BaAu₂Al₂ [C2/m, No. 12], at 0.5 GPa by PET-MAD-S 1.6 (machine-learned potential) -> enthalpy relative to the P4/nmm structure 40.05 meV/atom